Simulation summary

GeSi2O6 [C2], Ag substituting for Si, 1 in 8; PET-OMat-S (machine-learned potential); substitution energy 11.47 eV